DFT results

optB88-vdW//rev-vdW-DF2 run on SiBrCl* → SiBr* + Cl* on C49 TiSi2(021) (Si-terminated, a < c < b setting) (remark: not checked against measurements) finished: ΔE_r (each adsorbed species calculated separately) = -0.62 eV
ωB97M-V//r2SCAN+rVV10 run on amorphous Al2O3 with 7.2 OH per nm², reaction O-H* + SiMe3(NMe2) → O-SiMe3* + HNMe2 (SiMe3(NMe2) = (dimethylamino)trimethylsilane), 1.11 nm² cell (remark: r2SCAN+rVV10 missed its lab check on barriers; a higher saddle may lie on the way; one patch of a glass that a learned potential made; the saddle may be that of another motion; the slab has a lower form) finished: ΔE‡ (from the adsorbed state) = 0.87 eV, apparent barrier (transition state vs. separated reactants) = -0.43 eV
r2SCAN + transition-state theory run on a-Ga2O3:H_i, N = 180 atoms, sample 2 (remark: a learned potential made the glass; the activation energy is too high, to judge by measurements) finished: E_a(D) of the defect (q = +1, 100–400 °C) = 1.20 eV, log10 of the diffusion pre-exponential factor D_0 in cm²/s, charge state +1, 100 to 400 °C = -1.4
HSE06 on r2SCAN+rVV10 geometries run on polar Pca2₁ Hf0.5Zr0.5O2 containing La on 6.25% of cation sites together with compensating O-site vacancies on 1.56% of O sites, biaxially strained (-2%) (001) film, single Hf15Zr15La2O63 SQS, coherent polarization reversal through the tetragonal structure (remark: not checked against measurements; the tetragonal structure is distorted) finished: energy barrier for polarization reversal = 54.5 meV per formula unit